Calculated properties

Within r2SCAN+rVV10, the ligand transfer F* + Al(C2H5)3 → C2H5* + AlF(C2H5)2, which hands C2H5 to a top Al atom (originally bonded to 2 O and 2 F) on amorphous Al2O3 with 7.2 F per nm² (1.11 nm² cell) (remark: not checked against measurements; one patch of a glass that a learned potential made; the surface is metastable, as it has a lower form) is found to have a pre-reaction adsorption energy, negative for a bound state of -1.80 eV, an energy change of reaction, separated reactants to products after desorption of -0.28 eV, a reaction energy to the adsorbed products, referenced to the separated reactants, excluding desorption of -1.37 eV and a product desorption energy of 1.09 eV.

Within HSE06-D3(BJ)//r2SCAN+rVV10 with a ωB97M-V cluster correction, the reaction (O)2Ta(NMe2)3* + H2O → (O)2Ta(NMe2)2(OH)* + HNMe2 (co-reactant's ligand exchange; following O-H* + Ta(NMe2)5 → O-Ta(NMe2)4* + HNMe2 and then O-H* + O-Ta(NMe2)4* → (O)2Ta(NMe2)3* + HNMe2; the grafted Ta is bonded to two O of the surface) on amorphous SiO2 with 4.1 OH per nm² (1.45 nm² cell) (remark: not checked against measurements; one patch of a glass that a learned potential made) is found to have an adsorption energy prior to reaction (negative values indicate binding) of -0.74 eV, a final-state energy with the by-product desorbed, referenced to the isolated reactants of -0.33 eV, a ΔE$_{rxn}$ from separated reactants to products still adsorbed on the surface of -1.43 eV and a desorption energy of the gas-phase product of 1.09 eV.

Within RPBE//r2SCAN+rVV10, the reaction GeH4(g) → GeH3* + H* (dissociative adsorption; GeH3 goes to the N atom and H to the In atom) at two top atoms that face each other across a trough (bare In and bare N) on InN(10$\bar{1}$0) clean surface (A = 1.61 nm² per surface cell) (remark: not checked against measurements) is found to have an adsorption energy prior to reaction, negative for binding of 0.04 eV and a product energy referenced to the separated reactants of -0.71 eV.

The reaction Si2H6(g) → SiH3* + SiH3* (dissociative adsorption; SiH3 goes to the Ga atom and SiH3 to the As atom) at two top atoms that face each other across a trough (bare Ga and bare As) on clean GaAs(110) (1.35 nm² cell) was studied in RPBE//r2SCAN+rVV10 (remark: not checked against measurements), where its adsorption energy prior to reaction, negative for binding equals 0.27 eV and its product energy referenced to the separated reactants equals 0.50 eV.

The etch step F2(g) → F (on a further Ge) + F (on a further Ge), with the surface's Ge-H parted, and Ge-H and H-F formed (the first reaction of F2 near the Ge-Ge back bond of (*Ge)GeF3; once the site has reacted with 2 HF) on H-terminated Ge(111) (one H per surface Ge atom) (simulation cell of 1.25 nm²) was studied in RPBE//r2SCAN+rVV10 (remark: not checked against measurements), where its pre-reaction adsorption energy (negative = favorable) equals 0.02 eV and its relative energy of the product (separated reactants = 0) equals -4.23 eV.

Within r2SCAN+rVV10, the ligand transfer F* + SnCl4 → Cl* + SnFCl3, which hands Cl to a top Hf atom (originally bonded to 6 F) on HfF$_4$(100) facet (surface area of 1.52 nm² per cell) (remark: not checked against measurements) is found to have a pre-reaction adsorption energy, negative for a bound state of -0.80 eV, an energy change of reaction, separated reactants to products after desorption of 0.56 eV, a reaction energy to the adsorbed products, referenced to the separated reactants, excluding desorption of -0.43 eV and a product desorption energy of 0.99 eV.

The reaction O-Sn(NMe2)3* + H2O → O-Sn(NMe2)2(OH)* + HNMe2 (co-reactant's ligand exchange; following O-H* + Sn(NMe2)4 → O-Sn(NMe2)3* + HNMe2; the grafted Sn is bonded to two O of the surface) on hydroxylated m-HfO$_2$($\bar{1}$11) with 2.3 terminal and 2.3 bridging OH groups per nm² (A = 1.31 nm² per surface cell) was studied in ωB97M-V//r2SCAN+rVV10 (remark: not checked against measurements), where its adsorption energy prior to reaction, negative for binding equals -1.35 eV, its energy change on going from the separated reactants to the separated products equals -0.34 eV, its reaction energy to the adsorbed product state, referenced to the separated reactants, before desorption equals -0.77 eV and its desorption energy of the gaseous product equals 0.43 eV.

Within RPBE//r2SCAN+rVV10, the etch step *SnCl2 + HCl(g) → *SnCl2-Cl + H (on 1 O) (HCl splitting its H-Cl bond; once the site has reacted with 2 HCl) on bare rutile SnO2(110) (1.29 nm² cell) (remark: not checked against measurements; sensitive to the slab's thickness) is found to have a pre-reaction adsorption energy (negative = favorable) of -0.16 eV.

Within r2SCAN+rVV10, the etch step XeF2(g) → F (on 1 Pt) + XeF (on 1 Pt) (XeF2 breaking its Xe-F bond) on clean (111) surface of platinum (surface area of 1.07 nm² per cell) (remark: not checked against measurements; its electronic state is in doubt) is found to have a pre-reaction adsorption energy, negative for a bound state of -0.50 eV and an energy of reaction, separated reactants to product of -1.45 eV.

Within rev-vdW-DF2//r2SCAN+rVV10, the reaction GeH3(g) + H* → GeH4(g) (abstraction by a radical) at a surface Ge atom next to Si on H-covered Si(001)-2×1 (2.36 nm² cell) (remark: not checked against measurements) is found to have an adsorption energy prior to reaction (negative values indicate binding) of -0.23 eV, a final-state energy with the by-product desorbed, referenced to the isolated reactants of -0.58 eV, a ΔE$_{rxn}$ from separated reactants to products still adsorbed on the surface of -0.77 eV and a desorption energy of the gas-phase product of 0.18 eV.

The reaction H2 → H* + H* (dissociative adsorption) on bare InP(110) (1.47 nm² cell) was studied in ωB97M-V//r2SCAN+rVV10 (remark: not checked against measurements), where its adsorption energy prior to reaction, negative for binding equals -0.12 eV, its product energy referenced to the separated reactants equals 0.07 eV and its reaction energy ΔE, separated reactants → product, at the most favorable site found equals -0.38 eV.

Within r2SCAN+rVV10, the reaction SnH4(g) → SnH3* + H* (dissociative adsorption) at the two atoms of the upper terrace's last dimer (bare Si and bare Si) on rebonded SB steps on clean Si(001)-(2×1) (A = 4.73 nm² per surface cell) (remark: not checked against measurements; a structure isn't fully relaxed; the steps were kept buckled, though a level form with spins is lower in some methods; the surface has already gained unpaired spins) is found to have an adsorption energy prior to reaction, negative for binding of -0.49 eV.

The reaction N-GaMe2* + N → N-GaMe(CH2)* + NH (hydrogen abstraction by a radical; following N-H* + GaMe3 → N-GaMe2* + CH4; the grafted Ga is bonded to one N and one NH2 of the surface) on GaN(10$\bar{1}$0) slab whose top Ga atoms each carry one NH$_2$ and whose top N atoms each carry one H (in-plane supercell area of 0.99 nm²) was studied in RPBE//r2SCAN+rVV10 (remark: not checked against measurements; no other adsorption site was searched), where its adsorption energy prior to reaction (negative values indicate binding) equals 0.02 eV.

Within r2SCAN+rVV10, the ligand transfer F* + SOCl2 → Cl* + SOFCl, which hands Cl to the added Zr atom (originally bonded to 6 F) on β-ZrF$_4$(100) slab with one ZrF$_4$ unit added (surface area of 1.54 nm² per cell) (remark: not checked against measurements) is found to have a pre-reaction adsorption energy, negative for a bound state of -1.00 eV, an energy change of reaction, separated reactants to products after desorption of 0.22 eV, a reaction energy to the adsorbed products, referenced to the separated reactants, excluding desorption of -0.18 eV and a product desorption energy of 0.40 eV.

Within RPBE//r2SCAN+rVV10, the ligand transfer F* + B(CH3)3 → CH3* + BF(CH3)2, which hands CH3 to a top Ga atom (originally bonded to 5 F) on GaF$_3$(01$\bar{1}$2) surface at its five-coordinated site (surface area of 2.01 nm² per cell) (remark: not checked against measurements) is found to have a pre-reaction adsorption energy, negative for a bound state of 0.27 eV, an energy change of reaction, separated reactants to products after desorption of 0.02 eV, a reaction energy to the adsorbed products, referenced to the separated reactants, excluding desorption of -0.19 eV and a product desorption energy of 0.21 eV.

Within HSE06-D3(BJ)//r2SCAN+rVV10, the reaction NH2* + H2O2 → OOH* + NH3 (surface group's replacement) on (0001) face of β-Si$_3$N$_4$ bearing 6.0 NH$_2$ and 6.0 NH per 100 Å² (in-plane supercell area of 1.50 nm²) (remark: not checked against measurements) is found to have an adsorption energy prior to reaction (negative values indicate binding) of -0.64 eV, a final-state energy with the by-product desorbed, referenced to the isolated reactants of -0.29 eV, an overall reaction energy at the most favourable site found (isolated reactants → isolated products) of -0.61 eV, a ΔE$_{rxn}$ from separated reactants to products still adsorbed on the surface of -0.59 eV and a desorption energy of the gas-phase product of 0.30 eV.